First-principles data

r2SCAN gives TiZnAl (P63/mmc) a volume per atom of 15.3 Å³ per atom.

r2SCAN predicts that In4GaN5 (I-4) has a Θ_D (elastic) of 417.1 K.

HSE06 gives Sc6As4TeS (C2/m) (-1% uniaxial strain along [001]) a D(E) averaged from about 0.4 eV below to about 0.4 eV above E_F of 0.280 states/eV per atom.

HSE06 predicts that NdCuIn3 (I4mm) has a net magnetic moment μ of 0.62 μB per atom.